First-principles data

* BaSrCuO2Br (11-20) surface (R3m, rhombohedral), 6.1-Å-thick slab: GGA-PBE E_surf 0.54 J/m²